{"formula": "non-crystalline In–Ga–Zn oxide with [In]:[Ga]:[Zn] = 1:1:2", "case": "nearest metal to an H on metal at interstitial H (charge -1)", "xc": "LAK ΔSCF on r²SCAN geometries", "remark": "not checked against measurements; a learned potential made the glass; some sites include a lasting rearrangement of the glass; most sites probably have a lower form", "scatter (1σ) of the core-level Ga 2p binding-energy shift (over 9 sites where that is Ga) [eV]": 0.16, "scatter (1σ) of the core-level Zn 2p binding-energy shift (over 22 sites where that is Zn) [eV]": 0.30}
{"formula": "non-crystalline In–Ga–Zn oxide with [In]:[Ga]:[Zn] = 3:2:1", "case": "nearest metal to an H on metal at an O vacancy holding one H (charge +1)", "xc": "HSE06 ΔSCF on r²SCAN geometries", "remark": "not checked against measurements; a learned potential made the glass; some sites include a lasting rearrangement of the glass", "scatter (1σ) of the core-level Ga 2p binding-energy shift (over 13 sites where that is Ga) [eV]": 0.30, "scatter (1σ) of the core-level In 3d binding-energy shift (over 10 sites where that is In) [eV]": 0.30}
{"formula": "amorphous In-Ga-Zn oxide (In:Ga:Zn = 1:3:2)", "case": "metal atom (of those within 4 Å) whose 1s level changes most at interstitial H (charge +1)", "xc": "LAK ΔSCF on r²SCAN geometries", "remark": "not checked against measurements; a learned potential made the glass; some sites include a lasting rearrangement of the glass", "scatter (1σ) of the core-level Ga 2p binding-energy shift (over 15 sites where that is Ga) [eV]": 0.24, "scatter (1σ) of the core-level In 3d binding-energy shift (over 5 sites where that is In) [eV]": 0.21, "scatter (1σ) of the core-level Zn 2p binding-energy shift (over 15 sites where that is Zn) [eV]": 0.30}
{"formula": "a-Ga-Zn-O (cation ratio Ga:Zn = 2:1)", "case": "metal atom (of those within 4 Å) whose 1s level changes most at interstitial H (charge +1)", "xc": "r²SCAN ΔSCF", "remark": "not checked against measurements; a learned potential made the glass; some sites include a lasting rearrangement of the glass", "scatter (1σ) of the core-level Ga 2p binding-energy shift (over 19 sites where that is Ga) [eV]": 0.32, "scatter (1σ) of the core-level Zn 2p binding-energy shift (over 13 sites where that is Zn) [eV]": 0.33}
{"formula": "a-In-Ga-O (cation ratio In:Ga = 2:1)", "case": "metal with a share of the trapped electrons at an O vacancy holding one H (charge -1; with two electrons trapped on metals)", "xc": "LAK ΔSCF on r²SCAN geometries", "remark": "not checked against measurements; a learned potential made the glass; most sites may ionize in a larger cell; some sites aren't minima in HSE06; some sites include a lasting rearrangement of the glass; most sites are probably less stable than at charge +1", "scatter (1σ) of the core-level Ga 2p binding-energy shift (over 16 sites where that is Ga) [eV]": 0.17, "scatter (1σ) of the core-level In 3d binding-energy shift (over 26 sites where that is In) [eV]": 0.21}